Simulation summary

According to LAK, tetragonal Mg2CuAuSn2 (P-4m2) (remark: doubtful: it includes the strain energy of another functional's geometry) has an E_mix (ref. MgCuSn and MgAuSn, both F-43m) of -4.431 meV/atom.